Calculated properties

- orthorhombic Al4Co2Ru3Ta(010) surface (Amm2, no. 38), 8.4 Å film: DFT-PBEsol surface energy 2.52 J/m2
- trigonal Pt2HfO6(10-10) surface (P-31m, no. 162), 13.5 Å film: vdW-DF3-opt2 (remark: doubtful: it includes the strain energy of another functional's geometry) surface energy 2.64 J/m2
- tetragonal Cu2MgGeSe4(100) surface (I-42m, no. 121), 8.6 Å film: PBEsol+D3 (remark: doubtful: it includes the strain energy of another functional's geometry) surface energy 1.14 J/m2
- orthorhombic AuMg2Sr(110) surface (Cmcm, no. 63), 12.3 Å film: BEEF-vdW (remark: doubtful: it includes the strain energy of another functional's geometry) surface energy 0.77 J/m2
- tetragonal Bi2U(100) surface (P4/nmm, no. 129), 4.4 Å film: PET-OMat-S (machine-learned potential) (remark: not the ground state) surface energy 0.64 J/m2
- tetragonal Ni2PdCo2(101) surface (I4/mmm, no. 139), 10.0 Å film: DFT-r2SCAN surface energy 2.21 J/m2
- cubic RhIrMnHf(110) surface (F-43m, no. 216), 8.9 Å film: DFT-PBEsol surface energy 2.14 J/m2
- tetragonal Au3Pt(110) surface (P4/mmm, no. 123), 6.1 Å film: PET-OMat-S (machine-learned potential) surface energy 1.13 J/m2
- monoclinic AuYSrSe3(010) surface (P2_1/m, no. 11), 6.1 Å film: PET-OMat-S (machine-learned potential) surface energy 0.66 J/m2
- NiIn6Bi2 (P-62m), (10-10) surface, 6.9 Å film: PET-OMat-S (machine-learned potential) surface energy 0.29 J/m2
- orthorhombic Sn4Ir(010) surface (Ccce, no. 68), 23.0 Å film: DFT-r2SCAN surface energy 0.66 J/m2
- hexagonal AlTi2(10-10) surface (P-62m, no. 189), 8.7 Å film: PET-OMat-S (machine-learned potential) surface energy 1.67 J/m2
- trigonal AlZnNi4Zr2(10-10) surface (P-3m1, no. 164), 10.5 Å film: HISS (remark: doubtful: it includes the strain energy of another functional's geometry) surface energy 2.40 J/m2
- tetragonal IrHf2(100) surface (I4/mmm, no. 139), 6.5 Å film: PET-OMAD-S (machine-learned potential) surface energy 2.41 J/m2
- tetragonal GaVHf(100) surface (P4/nmm, no. 129), 3.7 Å film: DFT-r2SCAN surface energy 2.27 J/m2
- trigonal Ga2Pt2Rh(0001) surface (P-3m1, no. 164), 10.4 Å film: PET-OMat-S (machine-learned potential) surface energy 1.17 J/m2